DFT results

At the r2SCAN+rVV10 level, the reaction O-H* + MoCl5 → O-MoCl4* + HCl at a full inhibitor layer of (tert-butyl)(dimethylamino)dimethylsilane (bound by SiMe2(tBu)(NMe2) + H* → SiC6H15* + C2H7N; 2.1 per nm²), less one molecule per cell, on amorphous SiO$_2$ film surface with an areal OH density of 4.1/nm² (in-plane cell area 1.45 nm²) (remark: one patch of a glass that a learned potential made; the slab has a lower form) shows an interatomic distance between the reacting hydrogen and chlorine atoms at the transition state of 1.48 Å, an interatomic distance between the reacting molybdenum and oxygen atoms at the transition state of 2.01 Å, an interatomic distance between the reacting oxygen and hydrogen atoms at the transition state of 1.32 Å and an interatomic distance between the reacting molybdenum and chlorine atoms at the transition state of 2.61 Å.

At the r2SCAN+rVV10//rev-vdW-DF2 level, the elementary step CH$_2$NH$_2$* → CH$_2$NH* + H* on the N-terminated (10$\bar{1}$1) surface of ε-phase TaN (remark: not checked against measurements) shows a reaction energy E$_{rxn}$, non-interacting separate adsorbates of -1.38 eV.

At the RPBE//rev-vdW-DF2 level, *TiHCl → *TiH + *Cl on the N/Ti-terminated TiN(100) facet (remark: this method puts whole depositions too far uphill) shows a reaction energy E$_{rxn}$, non-interacting separate adsorbates of 1.43 eV.

At the r2SCAN+rVV10 level, the reaction 1/2 F2(g) → F(surface) on clean Mo(100) surface after uptake of 10.1 F atoms/nm² (0.79 nm² slab cell) (remark: this method missed its lab check; r2SCAN+rVV10's magnetism here may be an artefact) shows a mean energy of reaction for building up this coverage from zero of -4.55 eV and a mean differential reaction energy over the coverage step from 7.6 per nm² to this coverage of -4.40 eV.

At the ωB97X-D3(BJ) level, gaseous Ru(C2H4)(CO)⁻ (doublet, anion of: carbonyl(ethylene)ruthenium) shows a zero-point energy E$_{ZP}$ of 1.618 eV.

At the transition-state theory on rev-vdW-DF2//r2SCAN+rVV10 level, the reaction Ru(tmm)(CO)3 → Ru(tmm)(CO)2* + CO* (Ru(tmm)(CO)3 = tricarbonyl(trimethylenemethane)ruthenium) at a full inhibitor layer of aniline (bound by aniline → C6H6N* + ½ H2; 5.4 per nm²) on bare copper(111) (at a gas pressure of 10 Pa, in a 1.48 nm² simulation cell) (remark: not checked against measurements; a higher saddle may lie on the way; a surface atom is drawn up, over an unknown barrier; an unconfirmed saddle; with estimated vibrations) shows an Arrhenius parameter E$_a$ for the rate constant from the adsorbed state at 250 °C of 2.13 eV, a decadic logarithm of the rate coefficient in s⁻¹ for reaction out of the adsorbed state at 250 °C of -7.4, a common logarithm of the rate coefficient for the reverse process (per second) at 250 °C of 10.7 and a log10 of the site-normalised forward rate (s⁻¹) at 250 °C, reverse step neglected of -19.0.

According to RPBE//r2SCAN+rVV10, a neutral Be atom on In's site in clean InP(001)-2×4 with mixed dimers (2.77 nm² cell) (remark: r2SCAN+rVV10 missed its lab check) has a total-energy difference E$_{surface}$ layer − E$_{6th}$ layer of 0.67 eV, a segregation energy from the sixth atomic layer to the second atomic layer (a fourfold site next to two cations) (negative if favourable) of 0.08 eV, a segregation energy from the sixth atomic layer to the second atomic layer (a threefold site next to one cation) (negative if favourable) of -0.05 eV and a ΔE(6→4), negative when favorable of -0.15 eV.

According to optB88-vdW//rev-vdW-DF2, the reaction TiCpCl3(g) + 4 Al(CH3)3(g) + 13/2 H2(g) → Al3Ti(s) + AlCl3(g) + CpH(g) + 12 CH4(g) (remark: this method missed its lab check, putting depositions too far uphill) has an electronic energy change of the reaction, ΔE of -7.11 eV, a ΔG at 200 °C with each gas at 1 bar of -6.47 eV, a ΔG at 300 °C with each gas at 1 bar of -6.55 eV and a ΔG at 400 °C with each gas at 1 bar of -6.58 eV.

At the rev-vdW-DF2 level, CCHCCHCO on Rh(111) shows a d$_{min}$(C–Rh), adsorbate C to surface Rh of 1.94 Å, a d$_{min}$(O–Rh), adsorbate O to surface Rh of 2.13 Å, a length of the longest C-C bond within the adsorbed species of 1.45 Å, a d(C–H) in the adsorbate of 1.10 Å and a d(C–O) in the adsorbate of 1.29 Å.

According to r2SCAN+rVV10, Mg-doped wurtzite ZnO with Mg on 25% of cation sites, confined to alternate (0001) planes (Zn$_{36}$Mg$_{12}$O$_{48}$ supercell, zero stress, monodomain) (remark: not checked against measurements) has a stiffness tensor element c$_{11}$ of 209 GPa, a stiffness tensor element c$_{12}$ of 127 GPa, a stiffness tensor element c$_{13}$ of 112 GPa, a stiffness tensor element c$_{33}$ of 204 GPa and a stiffness tensor element c$_{44}$ of 41 GPa.

According to DFT (r2SCAN), Si at the coincidence interface of Rh(111) with Ta-terminated WC-type TaN(0001) (one solute atom per 1.00 nm², matched at 16:13 surface cells, rotated by 13.9°, TaN strained by 1.5% and 1.5%) (remark: this method missed its lab check; an idealized interface, with no sites tried inside the TaN; the host has moments that may be an artifact; the conductor would break within itself first) has a Rice-Wang strengthening energy per solute atom (positive = strengthening, negative = embrittling), solute remaining on the Rh surface of -0.62 eV and a change in work of separation per unit area (solute on the Rh fracture surface) of -0.10 J/m2.

At the scalar-relativistic r2SCAN level, a single gas-phase pair of neutral Cr and Os atoms (lowest-energy spin-unrestricted solution found) shows a difference between the numbers of majority- and minority-spin electrons at 0.3 Å of 4, a difference between the numbers of majority- and minority-spin electrons at 0.35 Å of 4, a difference between the numbers of majority- and minority-spin electrons at 0.4 Å of 0.00, a difference between the numbers of majority- and minority-spin electrons at 0.45 Å of 2, a difference between the numbers of majority- and minority-spin electrons at 0.5 Å of 4 and a difference between the numbers of majority- and minority-spin electrons at 0.6 Å of 4.

According to LAK on r2SCAN geometries, an O atom (bonded to 2 Ga and 1 Zn at 1.87 to 1.94 Å) in amorphous In-Ga-Zn-O (In:Ga:Zn = 1:3:2) (undefected host, quenched structure no. 2) (remark: such values missed their lab check; a learned potential made the glass) has a ¹⁷O C_Q of 4.94 MHz.

At the scalar-relativistic r2SCAN level, an isolated pair of neutral C and Zr atoms (lowest electronic state found, classical scattering by the repulsive part of the potential, C striking Zr at rest, by laboratory energy) (remark: not checked against measurements) shows an elastic stopping cross section at 113 eV of 57.1 eV Å², an elastic stopping cross section at 339 eV of 101 eV Å², an elastic stopping cross section at 1132 eV of 155 eV Å² and an elastic stopping cross section at 3395 eV of 202 eV Å².

According to optB88-vdW//r2SCAN+rVV10, the reaction O-H* + HfCl4 → O-HfCl3* + HCl at a full inhibitor layer of trimethoxy(propyl)silane (bound by Si(nPr)(OMe)3 + H* → SiC5H13O2* + CH4O; 2.3 per nm²) on hydroxylated monoclinic ZrO$_2$ ($\bar{1}$11) surface with a bridging OH density of 4.5 nm⁻² (in-plane cell area 1.33 nm²) (remark: not checked against measurements; other bonds change too) has a TS energy relative to separated reactants of 0.70 eV, an activation barrier from the adsorbed state of 1.15 eV, a change in transition-state energy due to the inhibitor (inhibited − uninhibited, most favorable site on each) of 2.81 eV, a reaction energy with the products still adsorbed, referenced to the separated reactants of 0.71 eV and a ΔE, separated reactants → separated products of -0.01 eV.

According to PBEsol + dilute-defect thermodynamics with r2SCAN vibrations, a Co monovacancy in CoSi (P2$_1$3) (remark: the same calculation in r2SCAN missed its lab check on diffusion in compounds; the vibrations' electronic state is unsure) has a log10 of the equilibrium defect concentration per lattice site at 400 °C in the stoichiometric crystal of -9.5, a log₁₀ of the thermal-equilibrium defect concentration per lattice site at 400 °C for an 0.2 at.% Co excess of -13.1 and a log₁₀ of the thermal-equilibrium defect concentration per lattice site at 400 °C for an 0.2 at.% Si excess of -2.4.